formula, symmetry, theory, average current spin polarisation with electron–phonon scattering alone [%], "phonon-limited current spin polarization P, maximized over direction [%]", "abs(mean current spin polarization), e–ph scattering only [%]", ρph(300 K) along the most conductive axis [micro-ohm cm]
Fe5Sn, P-3m1, PBEsol, 73, 73, 73, 11.34
Co2FeGe2, "Pmma, orthorhombic", PBEsol, 35, 51, 35, 13.44
D03 CoFe3, -, PBEsol, 75, 75, 75, 5.67
Fe4Ge, I4/m, PBEsol, 73, 75, 73, 16.92
Mg4FeRh5, P4/mmm, PBEsol, 18, 36, 18, 5.55